First-principles data

Crystal & Symmetry & System & Theory & Remark & Highest zone-center phonon [cm⁻¹] \\
\hline
orthorhombic GeSi$_2$ & Imma, No. 74 & pressurized to 4 GPa & PBEsol & without LO-TO splitting & 519 \\
tetragonal Ba$_2$MgS$_2$Br$_2$ & I4/mmm, No. 139 & - & PET-OMat-S (machine-learned potential) & without LO-TO splitting & 346 \\